With r²SCAN, we obtain for interstitial C in zinc-blende SiGe [F-43m] (an ordered alloy, charge -1, Cs symmetry) a mean bond length d_C–Si from the defect C to its 2 nearest Si atoms (64-atom host supercell, 1×1×1 k-mesh) of 1.775 Å and a total spin magnetic moment of 1 μ_B.

Calculations on the C interstitial paired with As on a lattice site in elemental silicon-I (Cs geometry, charge q = -1) with HSE06 at r2SCAN's lattice yield a mean bond length d_C–Si from the defect C to its 2 nearest Si atoms (64-atom host supercell, 1×1×1 k-mesh) of 1.804 Å.

Calculations on C on O's site next to interstitial K in alpha-quartz SiO2 [P3221] (charge +1, C1 symmetry) with PBEsol at r2SCAN's lattice yield an average distance between the defect C atom and 2 neighboring Si atoms of 1.824 Å.

With RPBE at r2SCAN's lattice, we obtain for C on N's site next to Ge on Si's site in β-Si3N4 [P63/m] (charge -1, C1 symmetry) an average distance between the defect C atom and 2 neighboring Si atoms of 1.730 Å.